Simulation summary

According to r2SCAN+rVV10, Cs4SnSiP4 (C2) has a largest acousto-optic figure of merit for longitudinal sound of 106.6 10⁻¹⁵ s³/kg and a largest Brillouin figure n⁷p²/ρv of 1097.8 10⁻⁹ m² s/kg.